low-density amorphous InGaZnO4 (5.24 g/cm³), O atom (bonded to 1 In and 2 Zn at 1.86 to 2.05 Å), defect-free, quenched sample 8 by LAK on r2SCAN geometries (remark: such values missed their lab check; a learned potential made the glass) -> electric quadrupole coupling constant C_Q of the O-17 nucleus 4.71 MHz